DFT (r2SCAN) predicts that Sb-substituted anatase TiO2 (I41/amd) ([Sb] = 9.1×10²⁰ cm⁻³, 3.12% of Ti sites) (neutral dopants in a periodic supercell, lattice constants fixed at the undoped r2SCAN values, -42m site symmetry) (remark: not checked against measurements) has an average bond length around Sb of 1.964 Å, a length of the shortest bond to antimony of 1.956 Å, a max. Sb NN distance of 1.980 Å, an off-centre displacement of antimony of 0.00 Å and a mean radius R1 of the replaced atom's first coordination shell in the dopant-free host of 1.951 Å.
DFT (r2SCAN) predicts that antimony-doped c-SrTiO3 (Pm-3m) (Sb on 6.25% of Ti sites, 1.0×10²¹ Sb atoms per cm³) (periodic array of neutral dopants, at the undoped r2SCAN lattice, site symmetry m-3m) (remark: not checked against measurements; forms that distort the whole host were lower) has an average bond length around Sb of 1.953 Å, an off-centre displacement of antimony of 0.00 Å and a mean radius R1 of the replaced atom's first coordination shell in the dopant-free host of 1.953 Å.